Simulation summary

Within GGA-PBEsol, the (001) face of intermetallic Fe$_{3}$Pt$_{2}$ (I4/mmm) (9.2 Å thick) is found to have a theoretical energy gap of 0.00 eV. Pd$_{25}$Ge$_{9}$ (palladium germanide) (P$\bar{3}$) was studied in r2SCAN+SOC, where its heat of formation equals -0.44 eV atom⁻¹.